mBJ gives NaBaHfNbO6 [F-43m] a theoretical widest DOS gap near the Fermi level E<sub>F</sub> of 3.486 eV and a theoretical E<sub>gap</sub> (HOMO-LUMO) of 3.486 eV.
PBEsol gives the (010) surface of Ti5V3C2N2 [Cm] (6.8 Å film) a density of electronic states g(E) within roughly 0.2 eV on either side of the Fermi level of 0.786 states/eV per atom and a spin polarization near the Fermi level of 5.60 %.
r2SCAN gives a neutral Na vacancy (16-fold site) in Na6CoSe4 [P63mc] (44-atom cell) a theoretical widest DOS gap near the Fermi level E<sub>F</sub> of 1.197 eV and a theoretical E<sub>gap</sub> (HOMO-LUMO) of 0.000 eV.
PBEsol gives Cu2AgNi3O6 [C2/m] (remark: doubtful: it relaxed to a cell whose proportions differ from the given one's by over 8%) a volume of 10.4 Å³ per atom.
r2SCAN gives Sr<sub>3</sub>Ni<sub>4</sub>Cu<sub>4</sub> [I-42m, No. 121] (remark: doubtful: the average over energy may be far from the value at the Fermi level itself, and can even change the other way) a density of electronic states g(E) within roughly 0.4 eV on either side of the Fermi level of 0.746 states/eV per atom.
PBEsol gives a Ga atom occupying an Al lattice site (Ga<sub>Al</sub>) in gamma′-Pt<sub>3</sub>Al (1 of 8 replaced) a density of electronic states g(E) within roughly 0.4 eV on either side of the Fermi level of 0.587 states/eV per atom.
r2SCAN+D3(BJ)-ATM gives Mg<sub>4</sub>Pt<sub>2</sub>Ga<sub>3</sub> [C2/m, No. 12] a density of electronic states g(E) within roughly 0.2 eV on either side of the Fermi level of 0.235 states/eV per atom.
PBEsol predicts that a (101) slab of Sc<sub>5</sub>RuAu<sub>4</sub> [P4/mmm, No. 123] (12.9-Å-thick slab) has a vacuum work function of 3.68 eV.
HSE12s gives Ca2Rh4AlSi3 [C222] a density of electronic states g(E) within roughly 0.4 eV on either side of the Fermi level of 0.344 states/eV per atom.
rVV10 gives a neutral Se monovacancy (V<sub>Se</sub>) (site 4 of 4) in Hf<sub>3</sub>PtSe<sub>8</sub> [P-3m1, No. 164] (36 atoms per supercell) a density of electronic states g(E) within roughly 0.4 eV on either side of the Fermi level of 0.301 states/eV per atom.
LDA gives FeTi2Si2 [C2/m] a density of electronic states g(E) within roughly 0.2 eV on either side of the Fermi level of 0.572 states/eV per atom.
vdW-DF3-opt1 gives MgHf<sub>2</sub>In<sub>3</sub> [P4/mmm, No. 123] a theoretical band-gap energy of 0.00 eV.